SrOsO3(001) slab in C2/m, No. 12, 8.2-Å-thick slab by PBEsol => E_vac − E_VBM 4.1 eV